crystal	symmetry	system	method	cell volume per atom [Å3/atom]
V2MoRu	Fm-3m	at 1.5 GPa	SCAN	13.6
BaCa2Ti3O9	Cmmm	at 6 GPa	MACE-MPA-0 (machine-learned potential)	11.8
ScNbSi2	Pmn21	-2.4% biaxial strain in the (010) plane	PET-MAD-S 1.6 (machine-learned potential)	15.9
Co2Cu3Al3	P-6m2	-	PBE	13.2